DFT results

At the DFT (PBEsol) level, ordered Sn$_{0.5}$Si$_{0.5}$O$_2$ (No. 7) (+3% (001) biaxial strain) shows a volume per atom of 18.1 Å³ per atom.